DFT results

Calculations on the reaction Ti-O + HF → Ti-F + H-O of one molecule with one Ti-O bond in amorphous-phase TiO2 (FS of the reaction at a single 1.88 Å bond chosen for low ETS, 6 O around the attacked Ti and 3 Ti around the leaving O, its other bonds at 94° and 131° to this one) with r2SCAN+rVV10 (remark: a learned potential made the glass; other bonds change too; the attacked bond doesn't fully break) yield a net charge on the attacked Ti by Bader partitioning of 2.34 e, a Bader charge on the leaving O atom of -1.29 e, a Bader effective charge of the F atom originating from the molecule of -0.66 e and a net Bader charge on the transferring H of 0.66 e.